Calculated properties

r²SCAN predicts that orthorhombic Cu2GeTeSe2 (space group Imm2, #44) has a magnetic moment of 0.00 μ_B/atom.
r²SCAN predicts that tetragonal Nb3Ir5 (space group I4/mmm, #139) has a magnetic moment of 0.00 μ_B/atom.
r²SCAN gives orthorhombic Rb6Cu3MnTa2Se4S8 (space group Fddd, #70) (remark: the magnetic order is undecided) a magnetic moment of 0.08 μ_B/atom.
r2SCANh gives cubic RbCd26S26F (space group Fm-3m, #225) a magnetic moment of 0.00 μ_B/atom.
r2SCAN+rVV10 gives triclinic EuHg6P16Se (space group P1, #1) (remark: the magnetic order is undecided) a magnetic moment of 0.29 μ_B/atom.
r2SCAN+U gives monoclinic SrLa15Ni8O32 (space group Cm, #8) (remark: the magnetic order is undecided) a magnetic moment of 0.12 μ_B/atom.
r²SCAN predicts that monoclinic LiCuSi2B12 (space group C2/m, #12) has a magnetic moment of 0.00 μ_B/atom.
r2SCAN+D4 gives 2H-SnS2 (space group P-3m1) a magnetic moment of 0.00 μ_B/atom.
r2SCAN+rVV10 gives monoclinic ordered AgInTe1.5S0.5 (space group C2, #5) a magnetic moment of 0.00 μ_B/atom.
r²SCAN predicts that tetragonal Sr2GaTaO6 (strontium gallium tantalate) (space group I4/m, #87) has a magnetic moment of 0.00 μ_B/atom.
r2SCAN+rVV10 predicts that orthorhombic RhPd3SnTe (space group Pmn2_1, #31) has a magnetic moment of 0.00 μ_B/atom.
PBEsol predicts that hexagonal ThPt3 (space group P6_3/mmc, #194) has a magnetic moment of 0.00 μ_B/atom.
HSEsol gives triclinic Ni8OSe15 (space group P1, #1) a magnetic moment of 0.00 μ_B/atom.
r²SCAN gives tetragonal ordered BaHf0.5Zr0.5Pd2 (space group P4/mmm, #123) a magnetic moment of 0.00 μ_B/atom.
r²SCAN gives Si3AsH6 (space group P-3) a magnetic moment of 0.00 μ_B/atom.
r²SCAN gives CsNb30C15O6 (space group P-31m) a magnetic moment of 0.00 μ_B/atom.
PBEsol predicts that orthorhombic Rh2Pd5Au6Hg2Cd12 (space group Cmmm, #65) has a magnetic moment of 0.00 μ_B/atom.
r2SCAN+rVV10 gives tetragonal Ba2Ge2Te (space group I-42d, #122) a magnetic moment of 0.00 μ_B/atom.
r2SCAN+rVV10 gives cubic La3BiO (space group Pm-3m, #221) a magnetic moment of 0.00 μ_B/atom.
r²SCAN gives cubic LuMg2 (space group Fd-3m, #227) a magnetic moment of 0.00 μ_B/atom.
r²SCAN predicts that KTi12Sn2Bi4Sb8 (space group P6/mmm) has a magnetic moment of 0.00 μ_B/atom.
PBEsol predicts that cubic Mn4Ir7Ge6 (space group Im-3m, #229) has a magnetic moment of 0.00 μ_B/atom.
r²SCAN predicts that Sc2Rh3Hg2 (space group I4/mmm) has a magnetic moment of 0.00 μ_B/atom.
r²SCAN gives triclinic Ca16La7ZnSb8O48 (space group P1, #1) (remark: the magnetic order is undecided) a magnetic moment of 0.01 μ_B/atom.